First-principles data

With r2SCAN meta-GGA, we obtain for a 2D sheet of trigonal H<sub>2</sub>P<sub>2</sub>ZrO<sub>6</sub> (space group P-3m1, trigonal) (layer count 1) a conduction band minimum below the vacuum level of 2.0 eV.
With r2SCAN meta-GGA, we obtain for orthorhombic Cd<sub>4</sub>S<sub>2</sub>TeSe (space group Pmm2, orthorhombic) an a-axis length of 4.331 Å, a b of 8.660 Å and a c-axis lattice parameter of 6.088 Å.
With SevenNet-0 (machine-learned potential), we obtain for the (001) surface plane of monoclinic Co<sub>2</sub>GeSi (space group P2<sub>1</sub>, monoclinic) (13.5-Å-thick slab) a surface energy γ of 1.4 J/m².
With GGA-PBE, we obtain for the (110) surface plane of fluorite-type strontium fluoride (10.2-Å-thick slab) a theoretical electronic band gap of 5.5 eV.
With r2SCAN meta-GGA, we obtain for Re<sub>Mo</sub> in tetragonal WMoGeSi<sub>3</sub> (space group P4mm, tetragonal) (substituted fraction x = 1/4) an electronic density of states near the Fermi level (within about 0.4 eV) of 0.140 states/eV per atom.
In experiments on AuZn (Pm-3m), the formation enthalpy is -46.1 kJ/mol (298 K). Calculations on hexagonal AuZn (space group P6<sub>3</sub>/mmc, hexagonal) with rev-vdW-DF2 (remark: doubtful: it includes the strain energy of another functional's geometry) yield a formation energy of -0.1 eV/atom.
Calculations on rhombohedral Al<sub>4</sub>PAs<sub>2</sub>Sb (space group R3m, rhombohedral) with GGA-PBEsol yield an a-axis length of 4.064 Å and a c-axis lattice parameter of 39.90 Å.
With DFT-LDA, we obtain for the (11-20) surface plane of trigonal InGaAlSb<sub>3</sub> (space group P3m1, trigonal) (9.0-Å-thick slab) a theoretical lowest direct bandgap of 0.914 eV.
With r2SCAN meta-GGA, we obtain for hexagonal BaSrMn<sub>2</sub>O<sub>6</sub> (space group P-6m2, hexagonal) (remark: not the ground state; doubtful: it includes the strain energy of another functional's geometry) a formation energy of -2.6 eV/atom.
With WC, we obtain for the (110) surface plane of zinc-blende aluminum phosphide (11.7-Å-thick slab) a conduction band minimum below the vacuum level of 4.5 eV.
With PBE+D3(BJ), we obtain for a 2D sheet of 1T-Nb<sub>2</sub>CS<sub>2</sub> (2L) an electronic density of states near the Fermi level (within about 0.2 eV) of 0.262 states/eV per atom.
Experimentally, Si3N4 (phase not stated) has a mean surface energy of 1.8 J/m² (powder, clean, not oxidised). Calculations on the (0001) surface of β-Si3N4 (space group P63/m) (4.4 Å film) with DFT-LDA (remark: doubtful: it includes the strain energy of another functional's geometry) yield a surface energy γ of 3.3 J/m².
With GGA-PBE, we obtain for cubic Hg<sub>2</sub>MnReO<sub>6</sub> (space group Fm-3m, cubic) (remark: not the ground state) a net magnetization of 0.4 Bohr magnetons per atom.
With PBE+D3(BJ), we obtain for a 2D sheet of monoclinic WMoS<sub>4</sub> (space group C2/m, monoclinic) (2L) a conduction band minimum below the vacuum level of 4.1 eV.
With GGA-PBE, we obtain for the (100) surface plane of tetragonal zirconium germanate (ZrGeO<sub>4</sub>) (space group I-4m2, tetragonal) (7.6-Å-thick slab) (remark: doubtful: it includes the strain energy of another functional's geometry) a surface energy γ of 0.7 J/m².
With GGA-PBE, we obtain for neutral H<sub>i</sub> in enargite-type copper thiophosphate (supercell size: 32 atoms, reference: pure elements) (remark: doubtful: it includes the strain energy of another functional's geometry) a defect formation energy of 1.5 eV.